At the ωB97M-V//ωB97X-D3(BJ) level, the gas-phase dissociation MoHF2⁻ → MoHF + F⁻ (remark: not checked against measurements) shows an energy change on dissociation at 0 K of 3.36 eV.
According to transition-state theory with Eckart tunneling on ωB97M-V//ωB97X-D3(BJ), the gas-phase ligand-exchange reaction MoO2Cl2 + SiH2Cl2 → MoH(O)2Cl + SiHCl3 (remark: not checked against measurements) has a log10 per-collision reaction probability (HPL, 100 °C) of -20.3, a log10 per-collision reaction probability (HPL, 200 °C) of -17.2, a log10 per-collision reaction probability (HPL, 300 °C) of -15.2 and a log10 per-collision reaction probability (HPL, 400 °C) of -13.8.
At the CCSD(T)//ωB97X-D3(BJ) level, the gas-phase ion-pair formation e⁻ + NHCl2 → NCl2⁺ + H⁻ + e⁻ (remark: not checked against measurements) shows a 0 K thermochemical limit for the reaction of 12.65 eV.
According to RPBE on r²SCAN geometries, Zn diffusion via vacancies in Ni1 Si1 (space group Pnma, No. 62) (on Si's site, paired with a vacancy of Si, axes b < a < c) (remark: not checked against measurements) has a solute–vacancy binding energy (positive = attractive) of -0.14 eV.
At the optB88-vdW//r²SCAN+rVV10 level, the reaction Ti(NMe2)4 → Ti(NMe2)3* + NMe2* (Ti(NMe2)4 = tetrakis(dimethylamido)titanium) on amorphous HfO2 with 6.7 OH/nm² (1.19 nm² cell) (remark: r2SCAN+rVV10 missed its lab check on barriers; a lower path may exist; one patch of a glass that a learned potential made) shows an apparent barrier (transition state vs. separated reactants) of -0.66 eV.
At the ωB97X-D3(BJ) level, gaseous MoCl5(SMe2)⁻ (triplet, anion of: pentachloro(dimethyl sulfide)molybdenum) shows a highest chlorine atomic spin population (Hirshfeld) of 0.10 and a Hirshfeld spin population on the dimethyl sulfide ligand of 0.02.
According to scalar-relativistic r²SCAN, the Cl–Ar pair (neutral atoms, isolated) (lowest electronic state found) has an ε_HOMO(R = 0.15 Å) of -4.97 eV, an ε_HOMO(R = 0.2 Å) of -4.50 eV, an ε_HOMO(R = 0.25 Å) of -3.38 eV, an ε_HOMO(R = 0.3 Å) of -2.22 eV, an ε_HOMO(R = 0.35 Å) of -2.25 eV and an ε_HOMO(R = 0.4 Å) of -2.23 eV.
According to HSE06 at r²SCAN's lattice, the (C_{i}–H_{i}) defect complex in 4H-SiC (4H polytype, charge -1, C1 symmetry, local vibrational mode: the 2nd highest of 7 found about its light atoms, a bend or wag of H across its bond to C) (remark: further local modes may be missing) has a harmonic wavenumber ν̃ of 1467 cm-1.
According to scalar-relativistic r²SCAN, the Mn–Ru pair (neutral atoms, isolated) (lowest electronic state found, the interaction energy over the bare nuclei's repulsion) (remark: not checked against measurements) has an interatomic screening function at 1.2 Å separation of 0.00253, an interatomic screening function at 1.3 Å separation of 0.00150, an interatomic screening function at 1.4 Å separation of 0.000842, an interatomic screening function at 1.5 Å separation of 0.000429, an interatomic screening function at 1.6 Å separation of 0.000172 and an interatomic screening function at 1.8 Å separation of -6.03e-05.
According to r²SCAN+rVV10 on r²SCAN geometries, an Al atom inserted into amorphous La2O3 (Fermi level at mid-gap) (remark: not checked against measurements; a learned potential made the glass) has a q of the most stable charge state of 3 e.
At the DFT (r2SCAN) level, a pair of substitutional manganese atoms on the Co sublattice of Co (space group Fm-3m, No. 225) (108-site supercell, 4.31 Å apart, on lattice sites 4.30 Å apart, sharing 2 host neighbours, parallel moments) (remark: this method missed its lab check on indium's pairs in Cu and Ag; r2SCAN overstates cobalt's moment) shows an E_bind (> 0 attractive, < 0 repulsive) of -0.046 eV.
At the RPBE level, P substituting for Co at the coincidence interface of Si-terminated CoSi2(111) with Si-terminated 3C-SiC(111) (one solute atom per 1.10 nm², matched at 9:13 surface cells, rotated by 13.9°, SiC strained by 1.5% and 1.5%) (remark: the same calculation in r2SCAN missed its lab check; an idealized interface, with no sites tried inside the SiC) shows a Rice-Wang strengthening energy per solute atom (positive = strengthening, negative = embrittling), solute remaining on the CoSi2 surface of -1.28 eV.
At the ωB97M-V//ωB97X-D3(BJ) level, the gas-phase dissociative ionization e⁻ + Hf(NMe2)2(NEtMe) → Hf(NMe2)(NEtMe) + NMe2⁺ + 2 e⁻ (remark: not checked against measurements; a ground state's spin is unsure; the ion is taken intact, though it has a lower isomer) shows a 0 K thermochemical limit for the reaction of 12.56 eV.
According to vdW-DF2, POCl3 adsorbed on bare Cu(111) (coverage 1.14 per nm², intact) (remark: the same calculation in r2SCAN+rVV10 missed its lab check; at best metastable, as a reacted form is lower in r2SCAN+rVV10) has an E_slab+ads − E_slab − E_ads,free of -0.38 eV.
According to ωB97M-V/SMD//B3LYP-D4 with no outer waters, aqueous [Al(CH3O3S)(H2O)5]²⁺ (octahedral, singlet, ligand bound by 1 sulfuryl O; ligand, in any protonation state: methanesulfonate) has an ε_HOMO of -11.218 eV, an E(LUMO) (may correspond to a diffuse state) of 0.271 eV, a gas-to-solution transfer energy (continuum solvent model) of -1074.9 kJ/mol and a magnitude of the dipole moment with the center of mass as origin of 27.30 D.
According to r²SCAN+rVV10, brookite TiO2(100) (Pbca, free-standing slab, 6 cation layers) (indexed on a 9.2 × 5.4 × 5.1 Å cell, with 1 × (3 O replaced by 2 N) on each face per 28 Å² cell) (remark: not checked against measurements) has a deviation of the cation interplanar spacing d_1,2 from its bulk value (planes indexed from the surface, averaged over the two film surfaces) of -22.8 %, a deviation of the cation interplanar spacing d_2,3 from its bulk value (planes indexed from the surface, averaged over the two film surfaces) of 2.5 % and a deviation of the cation interplanar spacing d_3,4 from its bulk value (planes indexed from the surface, averaged over the two film surfaces) of 1.0 %.